Computed values

| Formula | Functional | Remark | on-terrace surface-diffusion hopping rate per path at 25 °C [s⁻¹] | on-terrace surface-diffusion hopping rate per path at 100 °C [s⁻¹] | on-terrace surface-diffusion hopping rate per path at 250 °C [s⁻¹] |
|---|---|---|---|---|---|
| a single Rh adatom at an A step (with a square microfacet), with Zn in every second site of its edge, of Rh(111) | transition-state theory on RPBE with PBEsol's prefactor | the same calculation in r2SCAN+rVV10 missed its lab check on barriers; the added element's arrangement is assumed; the prefactor is assumed, and may be tenfold off | 2.7e+10 | 7.7e+10 | 2.6e+11 |